First-principles data

1. Ta2V4N3 in No. 12: r2SCAN+SOC density of states within about 0.4 eV of the Fermi level 0.562 states/eV per atom
2. Cu4SnPbS6 in No. 8: LDA density of states within about 0.4 eV of the Fermi level 0.396 states/eV per atom
3. AgAu2Cu5 in No. 65: HSE06 density of states within about 0.4 eV of the Fermi level 0.219 states/eV per atom, highest zone-centre vibration of the computed cell 198.4 cm⁻¹, energy of mixing from Au3Cu5 and Ag3Cu5 in the Cmmm structure -15.20 meV/atom
4. LaYBi2 in C2/m: SOGGA density of states within about 0.4 eV of the Fermi level 0.196 states/eV per atom
5. In4SbN3 in No. 215: r2SCAN density of states within about 0.4 eV of the Fermi level 0.321 states/eV per atom, energy of mixing from InSb and InN in the F-43m structure 345.5 meV/atom
6. Y6In3PN2 in C2/m, on the lattice of Sc6In3PN2: r2SCAN density of states within about 0.4 eV of the Fermi level 0.391 states/eV per atom
7. Pd6CuAu2Zn3 in No. 65, at 10 GPa: r2SCAN density of states within about 0.4 eV of the Fermi level 0.246 states/eV per atom
8. ordered CoSn0.25Ge1.75 in No. 215: PBEsol density of states within about 0.4 eV of the Fermi level 0.534 states/eV per atom, highest zone-centre vibration of the computed cell 259.9 cm⁻¹, energy of mixing from CoSn2 and CoGe2 in the Fm-3m structure 24.50 meV/atom